DFT results

Br1 I2 Na3 (space group No. 164) (under biaxial strain of +2% in the (0001) plane) was studied in PET-OMAD-S (machine-learned potential), where its strain energy equals 1.992 meV per atom and its average in-plane stress (tensile positive) equals 0.510 GPa.

Within PBE+D3(BJ), B1 In1 N1 P1 (space group No. 187) (1 GPa) is found to have an average volume per atom of 16.3 Å³/atom.